First-principles data

Task: estimate the r2SCAN result for La₂Zn₅In₃ (Ibam, No. 72).
Answer: average volume of lanthanum atoms by Bader partitioning 24.6 Å^3, average volume of zinc atoms by Bader partitioning 19.0 Å^3 and average volume of indium atoms by Bader partitioning 25.3 Å^3

Q: What does r2SCAN give for CoNi₂Sn₄ (R3̄m, No. 166)?
A: The average volume of cobalt atoms by Bader partitioning is 14.2 Å^3, the average volume of nickel atoms by Bader partitioning is 14.7 Å^3 and the average volume of tin atoms by Bader partitioning is 21.3 Å^3.